DFT results

Calculations on Al4As3Sb in Pmm2 with r²SCAN (remark: doubtful) yield a m$_{h}$* (harmonic average over directions) of 0.364 m_0.
With GGA-PBEsol, we obtain for Al substituting for Ga (site 1 of 2) in ScInGa2O6 in R3 (1 in 8) a substitution energy of -2.85 eV.
Calculations on orthorhombic ZnBaOS(100) in #63 (3.9 Å thick film) with HSEsol yield an ionization energy of 5.65 eV.
Calculations on orthorhombic SnS(010) in #62 (10.0 Å thick film) with MS2 (remark: doubtful: it includes the strain energy of another functional's geometry) yield an E$_{surf}$ of 0.45 J/m2.
With r²SCAN, we obtain for LaAc in P4/mmm (remark: doubtful: the cell and its end members may not have kept one structure) an alloy formation energy referenced to the Fm$\bar{3}$m phases of actinium and lanthanum of 6.599 meV per atom.
With PET-OMat-S (machine-learned potential), we obtain for $\mathrm{V_{S}}^{0}$ (site 6 of 8) in trigonal PtMo$_{2}$TiS$_{8}$ in #156 (36-atom simulation cell, with respect to the elemental phases) (remark: doubtful: it includes the strain energy of another functional's geometry) a defect formation energy of 2.88 eV.
Calculations on monoclinic ordered W$_{0.5}$Mo$_{0.5}$SSe in #6 with PET-OMAD-S+D3(BJ) (machine-learned potential) yield a K$_{0}$ of 76 GPa.
With optB86b-vdW, we obtain for $\mathrm{Ga_{Ge}}$ (site 4 of 5) in orthorhombic ordered Si$_{0.125}$Ge$_{0.875}$ in #38 (sublattice concentration 1/28) a theoretical occupied-unoccupied gap of 0.000 eV.
With PBEsol+D3(BJ), we obtain for a (110) slab of niningerite (MgS) (9.2 Å thick film) an E$_{vac}$ − E$_{CBM}$ of 3.33 eV.
With GGA-PBEsol, we obtain for a neutral In vacancy (site 2 of 2) in In2GaSb3 in P3m1 (24-atom cell, from the pure elements) a defect formation energy of 2.05 eV.
With GGA-PBE, we obtain for a neutral B interstitial in NbP2 in C2/m (36-atom cell) a theoretical occupied-unoccupied gap of 0.000 eV.
Calculations on $\mathrm{P_{Se}}$ in tetragonal ordered MgS$_{0.5}$Se$_{0.5}$ in #115 (sublattice concentration 1/8) with GGA-PBEsol yield a theoretical maximum bandgap in the neighbourhood of the Fermi energy of 2.041 eV and a theoretical occupied-unoccupied gap of 0.000 eV.
With GGA-PBE, we obtain for a 2D slab of W$_{3}$SSe$_{5}$ (remark: doubtful) an ionization energy of 5.07 eV.
Calculations on a neutral Hf vacancy (next to 4 C and 2 N) in Hf4C3N in Pm-3m (32-atom cell) with GGA-PBE yield an electronic density of states near the Fermi level (within about 0.4 eV) of 0.180 states/eV per atom.
With GGA-PBE, we obtain for rhombohedral Al$_{3}$B$_{2}$P$_{2}$As$_{3}$(11$\bar{2}$0) in #160 (3.7 Å thick film) an E$_{surf}$ of 0.51 J/m2.
Calculations on $\mathrm{Mg_{In}}$ (next to 3 As and 1 Sb) in trigonal AlIn$_{2}$As$_{2}$Sb in #156 (-1.6% biaxial strain in the (0001) plane (indexed on the ordered cell), 25% Mg doping) with r²SCAN (remark: doubtful) yield a net spin magnetisation per cell of 0.188 Bohr magnetons and a largest local spin magnetic moment μ$_{spin}$ of 0.039 Bohr magnetons.